Calculated properties

[transition-state theory on rev-vdW-DF2//r²SCAN+rVV10] clean TiN (100) facet, reaction RuCpEt(CO)2 → Ru(C5H5)Et(CO)* + CO* (RuCpEt(CO)2 = dicarbonyl(cyclopentadienyl)(ethyl)ruthenium) at a full inhibitor layer of acetylacetone (enol) (bound by Hacac → C5H7O2* + ½ H2; 3.4 per nm²), less one molecule per cell,, 1.78 nm² periodic slab, gas held at 10 Pa (remark: not checked against measurements; an unconfirmed saddle; its electronic state is in doubt; the product can fall back, so it assumes a further step that takes 1 s; with estimated vibrations): base-10 logarithm of the per-site net rate in s⁻¹ at 150 °C, assuming no competing reactions = -28.1, base-10 logarithm of the per-site net rate in s⁻¹ at 250 °C, assuming no competing reactions = -25.8, base-10 logarithm of the per-site net rate in s⁻¹ at 350 °C, assuming no competing reactions = -24.3
[transition-state theory on r²SCAN+rVV10] Mo(110) surface covered by half a monolayer of oxygen on triply coordinated sites in a (2×1) pattern, tetrakis(dimethylamido)hafnium adsorbed on a full inhibitor layer of aniline (bound by aniline → C6H6N* + ½ H2; 3.9 per nm²), less one molecule per cell,, 1.82 nm² periodic slab, gas held at 10 Pa (remark: not checked against measurements; with estimated vibrations): log10 θ_eq of the intact molecule at 250 °C, neglecting reactions = -7.2
[r²SCAN+rVV10] bare WC(0001), W-terminated, reaction Ru(tmm)(CO)3 → Ru(tmm)(CO)2* + CO* (Ru(tmm)(CO)3 = tricarbonyl(trimethylenemethane)ruthenium) at a full inhibitor layer of (dimethylamino)trimethylsilane (bound by SiMe3(NMe2) → SiC4H12N* + CH3*; 1.1 per nm²), 0.88 nm² periodic slab model (remark: not checked against measurements): E_TS relative to the separated reactants = -3.41 eV, reaction barrier from the adsorbed state = 0.17 eV, inhibitor-induced shift in transition-state energy (inhibited minus uninhibited surface, each at its best site) = 2.51 eV, reaction energy to the adsorbed products, relative to the separated reactants = -3.82 eV
[rev-vdW-DF2//r²SCAN+rVV10] clean W(110) surface, reaction [C6H5O]* + HfCl4 → Cl* + [C6H5O]HfCl3* at a full inhibitor layer of phenol (bound by phenol → C6H5O* + ½ H2; 2.7 per nm²), 1.48 nm² periodic slab model (remark: not checked against measurements; the top may be a constrained point on the way into the layer): E_TS relative to the separated reactants = -0.48 eV
[transition-state theory on HSE06-D3(BJ)//r²SCAN+rVV10] a-HfO2 (6.7 OH/nm²), H2O adsorbed on a full inhibitor layer of benzotriazole (bound by benzotriazole + OH* → C6H4N3* + H2O; 4.2 per nm²), 1.19 nm² periodic slab model (remark: r2SCAN+rVV10 missed its lab check on layers' densities and losses; one patch of a glass that a learned potential made): activation energy for molecular desorption from the Arrhenius equation at 250 °C = 0.87 eV, lg(k_des/s⁻¹), molecular desorption, T = 150 °C = 6.2, lg(k_des/s⁻¹), molecular desorption, T = 250 °C = 8.2, lg(k_des/s⁻¹), molecular desorption, T = 350 °C = 9.5, lg(k_des/s⁻¹), molecular desorption, T = 450 °C = 10.5
[transition-state theory on r²SCAN+rVV10] clean Cu(111) surface, reaction [C3H7O]* + HfCp(NMe2)3 → NMe2* + [C3H7O]Hf(C5H5)(NMe2)2 (HfCp(NMe2)3 = (cyclopentadienyl)tris(dimethylamido)hafnium) at a full inhibitor layer of isopropanol (bound by iPrOH → C3H7O* + ½ H2; 3.4 per nm²), less one molecule per cell,, 1.48 nm² periodic slab, gas held at 10 Pa (remark: not checked against measurements; a lower path may exist; with estimated vibrations): k_B T² d ln k/dT for the reaction from the adsorbed state at 250 °C = 1.59 eV, log10 of the pre-exponential factor for the reaction from the adsorbed state in s⁻¹ at 250 °C = 9.8, lg(k/s⁻¹) for the reaction starting from the adsorbed state, 250 °C = -5.6, log10 k_r (reverse reaction, k_r in s⁻¹) at 250 °C = -0.6, log10 γ (γ = reaction probability per collision) at 250 °C = -15.1
[transition-state theory on rev-vdW-DF2//r²SCAN+rVV10] clean Ru(0001) surface, tris(acetylacetonato)ruthenium adsorbed on a full inhibitor layer of bis(dimethylamino)dimethylsilane (bound by SiMe2(NMe2)2 → SiC6H17N2* + ½ H2; 1.9 per nm²), 1.57 nm² periodic slab, gas held at 10 Pa (remark: not checked against measurements; with estimated vibrations): log10 θ_eq of the intact molecule at 250 °C, neglecting reactions = -7.5
[r²SCAN+rVV10] a-SiO2 (4.1 OH/nm²), (tert-butylimido)tris(dimethylamido)tantalum adsorbed on a full inhibitor layer of (dimethylamino)trimethylsilane (bound by SiMe3(NMe2) + H* → SiC3H9* + C2H7N; 2.8 per nm²), 1.45 nm² periodic slab model (remark: one patch of a glass that a learned potential made; the slab has a lower form): minimum Ta(molecule)–H(inhibitor) distance = 3.14 Å, precursor Ta height relative to the top of the undisturbed layer (highest heavy atom) = 2.9 Å, adsorbate net charge from Bader analysis = 0.01 e
[optB88-vdW//r²SCAN+rVV10] β-Si3N4(0001) with 6.0 Si-H and 6.0 NH per nm², reaction Si-H* + MoF6 → Si-F* + MoHF5, 1.50 nm² cell (remark: not checked against measurements): reaction energy to the adsorbed products, relative to the separated reactants = -0.67 eV, reaction energy from the separated reactants to the separated products = -0.19 eV, desorption energy E_des of the gas-phase product = 0.48 eV
[transition-state theory on HSE06-D3(BJ)//r²SCAN+rVV10] a-Al2O3 (7.2 OH/nm²), reaction [C6H5N]H* + MoO2(acac)2 → [C6H5N]MoO2(acac)* + Hacac (MoO2(acac)2 = bis(acetylacetonato)dioxomolybdenum) at a full inhibitor layer of aniline (bound by aniline + OH* → C6H6N* + H2O; 4.5 per nm²), 1.11 nm² periodic slab, gas held at 10 Pa (remark: not checked against measurements; crowded by its periodic images; from a constrained structure, not a true saddle; one patch of a glass that a learned potential made; the slab has a lower form; with estimated vibrations): k_B T² d ln k/dT for the reaction from the adsorbed state at 250 °C = 4.73 eV, lg(k/s⁻¹) for the reaction starting from the adsorbed state, 250 °C = -35.4
[transition-state theory on rev-vdW-DF2//r²SCAN+rVV10] clean Pt(111) surface, reaction Ru(tmm)(CO)3 → Ru(tmm)(CO)2* + CO* (Ru(tmm)(CO)3 = tricarbonyl(trimethylenemethane)ruthenium) at a full inhibitor layer of pyridine (bound by pyridine → C5H4N* + ½ H2; 4.2 per nm²), 1.67 nm² periodic slab, gas held at 10 Pa (remark: not checked against measurements; an unconfirmed saddle; with estimated vibrations): lg(k/s⁻¹) for the reaction starting from the adsorbed state, 250 °C = -6.8
[transition-state theory on optB88-vdW//r²SCAN+rVV10] Si0.5Ge0.5(100) with OH on each dimer's Si and H on its Ge, on alternate sides of the row, reaction Ge-H* + Ru(EtCp)2 → Ge-Ru(EtCp)* + EtCpH (Ru(EtCp)2 = bis(ethylcyclopentadienyl)ruthenium) at a full inhibitor layer of (dimethylamino)trimethylsilane (bound by SiMe3(NMe2) + H* → SiC3H9* + C2H7N; 3.3 per nm²), 1.22 nm² periodic slab, gas held at 10 Pa (remark: not checked against measurements; a structure isn't fully relaxed; from a constrained structure, not a true saddle; one random arrangement of the alloy; with estimated vibrations): k_B T² d ln k/dT for the reaction from the adsorbed state at 250 °C = 6.55 eV, lg(k/s⁻¹) for the reaction starting from the adsorbed state, 250 °C = -49.6, log10 γ (γ = reaction probability per collision) at 250 °C = -61.6
[transition-state theory on rev-vdW-DF2//r²SCAN+rVV10 (no better than guessing on published processes)] TiN(111) with a full O layer on the sites of the next N layer and one third of the O terminated by H, versus amorphous SiO2 (4.1 OH/nm²), initial uptake of (1,3-cyclohexadiene)(p-cymene)ruthenium with no inhibitor, precursor pressure of 10 Pa (remark: this method missed its lab check on sticking probabilities; first steps on ideal surfaces, not a film's selectivity; one patch of a glass that a learned potential made; the limits are for a further step that takes 1 s or no time; the slab has a lower form; this approach missed its lab check on selectivity; uptake on SiO2 may be too low): lower end of the estimated range of log10 of the oxidised TiN versus SiO2 uptake-rate ratio at 150 °C = -11.1, lower end of the estimated range of log10 of the oxidised TiN versus SiO2 uptake-rate ratio at 250 °C = -8.5, lower end of the estimated range of log10 of the oxidised TiN versus SiO2 uptake-rate ratio at 350 °C = -6.7, upper limit of lg(R_TiN,ox/R_SiO2) at T = 150 °C = 3.2, upper limit of lg(R_TiN,ox/R_SiO2) at T = 250 °C = 5.4, upper limit of lg(R_TiN,ox/R_SiO2) at T = 350 °C = 6.2
[r²SCAN+rVV10] Ru(0001) surface covered by disordered RuO2 with 3.8 OH/nm² (Ru native-oxide model), reaction [C4H10O3P]H* + Ru(EtCp)2 → [C4H10O3P]Ru(EtCp)* + EtCpH (Ru(EtCp)2 = bis(ethylcyclopentadienyl)ruthenium) at a full inhibitor layer of butylphosphonic acid (bound by BuPO3H2 + OH* → PC4H10O3* + H2O; 3.8 per nm²), 1.57 nm² periodic slab model (remark: not checked against measurements; a spectator ligand has slipped on or left its metal; from a constrained structure, not a true saddle; one patch of a glass that a learned potential made): E_TS relative to the separated reactants = 1.91 eV, reaction barrier from the adsorbed state = 2.84 eV
[transition-state theory on HSE06-D3(BJ)//r²SCAN+rVV10] wurtzite CoO(0001) with 5.7 bridging OH per nm² (a model of cobalt's native oxide), reaction O-H* + MoO2Cl2 → O-MoO2Cl* + HCl at a full inhibitor layer of acetylacetone (enol) (bound by Hacac + OH* → C5H7O2* + H2O; 2.8 per nm²), less one molecule per cell,, 1.40 nm² cell, gas at 10 Pa (remark: not checked against measurements; other bonds change too; with estimated vibrations): k_B T² d ln k_des/dT for the gaseous product at 400 °C = 0.48 eV, log10 of the first-order rate constant for desorption of the gaseous product in s⁻¹ at 400 °C = 12.6